Simulation summary

Task: estimate the r2SCAN meta-GGA result for substoichiometric polar Pca2_1 Hf$_{0.75}$Zr$_{0.25}$O$_{2}$ with uncompensated oxygen vacancies occupying 4.69% of the O sublattice (zero external stress, one Hf$_{24}$Zr$_{8}$O$_{61}$ SQS supercell, one domain, index 1 for the long axis and 3 for the polar axis, pointing along P relative to fluorite) (remark: not checked against measurements).
Answer: second-order elastic constant C11 367 GPa, second-order elastic constant C22 389 GPa, second-order elastic constant C33 370 GPa, second-order elastic constant C23 126 GPa, second-order elastic constant C13 109 GPa and second-order elastic constant C12 145 GPa

Task: estimate the DFT-LDA result for wz-AlN:Mg,Ti with 8.33% Mg and 8.33% Ti as percentages of all cation sites (fully relaxed, single Al$_{40}$Mg$_{4}$Ti$_{4}$N$_{48}$ SQS, single domain) (remark: not checked against measurements).
Answer: second-order elastic constant C11 358 GPa, second-order elastic constant C12 147 GPa, second-order elastic constant C13 122 GPa, second-order elastic constant C33 296 GPa and second-order elastic constant C44 106 GPa

Task: estimate the DFT-LDA result for Hf$_{0.5}$Zr$_{0.5}$O$_{2}$:(In,Nb) in the polar Pca2₁ phase, on 12.5% and 12.5% of cation sites respectively (zero external stress, one Hf$_{12}$Zr$_{12}$In$_{4}$Nb$_{4}$O$_{64}$ SQS supercell, one domain, index 1 for the long axis and 3 for the polar axis, pointing along P relative to fluorite) (remark: not checked against measurements).
Answer: second-order elastic constant C11 364 GPa, second-order elastic constant C22 383 GPa, second-order elastic constant C33 364 GPa, second-order elastic constant C23 132 GPa, second-order elastic constant C13 112 GPa and second-order elastic constant C12 151 GPa

Task: estimate the HSE06 hybrid DFT result for vacancy-compensated Gd-doped Pca2₁ ZrO$_{2}$, Gd on 18.8% of cation sites and vacancies on 4.69% of O sites (zero external stress, one Zr$_{26}$Gd$_{6}$O$_{61}$ SQS supercell, one domain, index 1 for the long axis and 3 for the polar axis, pointing along P relative to fluorite) (remark: not checked against measurements; the polar phase is strongly distorted; a more distorted form of the stress-free polar phase is lower; linear only in small strains).
Answer: second-order elastic constant C11 292 GPa, second-order elastic constant C22 369 GPa, second-order elastic constant C33 367 GPa, second-order elastic constant C23 127 GPa, second-order elastic constant C13 89 GPa and second-order elastic constant C12 118 GPa

Task: estimate the r²SCAN+rVV10 result for wurtzite-structure ZnO with 4.17% cation-site occupancy by scandium and 2.08% charge-compensating metal-site vacancies (fully relaxed, single Zn$_{45}$Sc$_{2}$O$_{48}$ SQS, single domain) (remark: not checked against measurements).
Answer: second-order elastic constant C11 196 GPa, second-order elastic constant C12 125 GPa, second-order elastic constant C13 105 GPa, second-order elastic constant C33 170 GPa and second-order elastic constant C44 36 GPa

Q: What does r²SCAN+rVV10 give for vacancy-compensated Y-doped Pca2₁ ZrO$_{2}$, Y on 6.25% of cation sites and vacancies on 1.56% of O sites (ε$_{biax}$ = 0%, (111) film, one Zr$_{30}$Y$_{2}$O$_{63}$ SQS, monodomain, axes: 1 long, 3 along P (P = 0 in fluorite)) (remark: not checked against measurements)?
A: The second-order elastic constant C11 is 358 GPa, the second-order elastic constant C22 is 375 GPa, the second-order elastic constant C33 is 370 GPa, the second-order elastic constant C23 is 125 GPa, the second-order elastic constant C13 is 112 GPa and the second-order elastic constant C12 is 145 GPa.

Q: What does DFT-LDA give for vacancy-compensated La-doped Pca2₁ Hf$_{0.5}$Zr$_{0.5}$O$_{2}$, La on 18.8% of cation sites and vacancies on 4.69% of O sites (zero external stress, one Hf$_{13}$Zr$_{13}$La$_{6}$O$_{61}$ SQS supercell, one domain, index 1 for the long axis and 3 for the polar axis, pointing along P relative to fluorite) (remark: not checked against measurements)?
A: The second-order elastic constant C11 is 325 GPa, the second-order elastic constant C22 is 347 GPa, the second-order elastic constant C33 is 340 GPa, the second-order elastic constant C23 is 134 GPa, the second-order elastic constant C13 is 124 GPa and the second-order elastic constant C12 is 135 GPa.

Q: What does GGA-PBEsol give for polar orthorhombic (Pca21) HfO2 with Ba on 3.12% of the cation sites and Nb on 6.25% of the cation sites (stress-free, one quasi-random Hf29Nb2BaO64 cell, single domain, axis 1 the long one and 3 along the polarization as counted from fluorite) (remark: not checked against measurements)?
A: The second-order elastic constant C11 is 355 GPa, the second-order elastic constant C22 is 375 GPa, the second-order elastic constant C33 is 355 GPa, the second-order elastic constant C23 is 127 GPa, the second-order elastic constant C13 is 107 GPa and the second-order elastic constant C12 is 143 GPa.

Q: What does r²SCAN+rVV10 give for the ferroelectric orthorhombic phase of HfO$_{2}$ with 25% Zr on cation sites, the dopants filling neighbouring cation layers perpendicular to [100] one after another (unstressed Hf$_{24}$Zr$_{8}$O$_{64}$ supercell, single-domain, long axis labelled 1, positive 3 along the polarization relative to the fluorite parent phase) (remark: not checked against measurements)?
A: The second-order elastic constant C11 is 406 GPa, the second-order elastic constant C22 is 412 GPa, the second-order elastic constant C33 is 399 GPa, the second-order elastic constant C23 is 133 GPa, the second-order elastic constant C13 is 118 GPa and the second-order elastic constant C12 is 157 GPa.

Task: estimate the r²SCAN+rVV10 result for vacancy-compensated Tb-doped Pca2₁ Hf$_{0.5}$Zr$_{0.5}$O$_{2}$, Tb on 12.5% of cation sites and vacancies on 3.12% of O sites (zero external stress, one Hf$_{14}$Zr$_{14}$Tb$_{4}$O$_{62}$ SQS supercell, one domain, index 1 for the long axis and 3 for the polar axis, pointing along P relative to fluorite) (remark: not checked against measurements).
Answer: second-order elastic constant C11 334 GPa, second-order elastic constant C22 378 GPa, second-order elastic constant C33 381 GPa, second-order elastic constant C23 133 GPa, second-order elastic constant C13 118 GPa and second-order elastic constant C12 147 GPa

Task: estimate the HSE06 hybrid DFT result for w-GaN with 50% Sc on the cation sublattice, ordered as complete columns parallel to c (monodomain state, Ga$_{24}$Sc$_{24}$N$_{48}$ cell at its equilibrium lattice parameters) (remark: not checked against measurements).
Answer: second-order elastic constant C11 273 GPa, second-order elastic constant C12 145 GPa, second-order elastic constant C13 127 GPa, second-order elastic constant C33 186 GPa and second-order elastic constant C44 82 GPa

Q: What does r²SCAN+rVV10 give for wz-AlN:Zn,Ti with 8.33% Zn and 8.33% Ti as percentages of all cation sites ((0001) layer biaxially strained by -3%, one quasi-random Al$_{40}$Zn$_{4}$Ti$_{4}$N$_{48}$ structure, one polar domain) (remark: not checked against measurements)?
A: The second-order elastic constant C11 is 422 GPa, the second-order elastic constant C12 is 185 GPa, the second-order elastic constant C13 is 124 GPa, the second-order elastic constant C33 is 417 GPa and the second-order elastic constant C44 is 95 GPa.

Q: What does r²SCAN+rVV10 give for polar orthorhombic (Pca21) Hf0.5Zr0.5O2 with Mg on 3.12% of the cation sites and compensating vacancies on 1.56% of the O sites ((001) film at +1% biaxial strain, one quasi-random Zr16Hf15MgO63 cell, single domain, axis 1 the long one and 3 along the polarization as counted from fluorite) (remark: not checked against measurements)?
A: The second-order elastic constant C11 is 324 GPa, the second-order elastic constant C22 is 379 GPa, the second-order elastic constant C33 is 372 GPa, the second-order elastic constant C23 is 118 GPa, the second-order elastic constant C13 is 94 GPa and the second-order elastic constant C12 is 114 GPa.

Task: estimate the DFT-LDA result for wurtzite AlN with Sc on 27.1% of the cation sites ((0001) film at 0% biaxial strain, one quasi-random Al35Sc13N48 cell, single domain) (remark: not checked against measurements).
Answer: second-order elastic constant C11 323 GPa, second-order elastic constant C12 155 GPa, second-order elastic constant C13 138 GPa, second-order elastic constant C33 222 GPa and second-order elastic constant C44 102 GPa

Q: What does r²SCAN+rVV10 give for wurtzite AlN with Ca on 16.7% of the cation sites and V on 8.33% of the cation sites (stress-free, one quasi-random Al36Ca8V4N48 cell, single domain) (remark: not checked against measurements)?
A: The second-order elastic constant C11 is 289 GPa, the second-order elastic constant C12 is 124 GPa, the second-order elastic constant C13 is 112 GPa, the second-order elastic constant C33 is 261 GPa and the second-order elastic constant C44 is 82 GPa.

Q: What does DFT-LDA give for polar orthorhombic ZrO$_{2}$ (space group Pca2₁) ((111)-oriented film, ε = -1% (biaxial), monodomain, x1 along the long cell axis, x3 along P referenced to fluorite) (remark: not checked against measurements)?
A: The second-order elastic constant C11 is 427 GPa, the second-order elastic constant C22 is 400 GPa, the second-order elastic constant C33 is 370 GPa, the second-order elastic constant C23 is 137 GPa, the second-order elastic constant C13 is 139 GPa and the second-order elastic constant C12 is 182 GPa.